DFT results

| formula | space group | system | functional | remark | zero phonon line (electron capture at charge +2) [eV] |
|---|---|---|---|---|---|
| ordered GeSe0.25S0.75 | P-1, #2 | tantalum interstitial (Ta_i), an ordered alloy | r²SCAN+rVV10 with HSE06 band edges | a lower state may be missing; a charge may not be stable | 0.84 |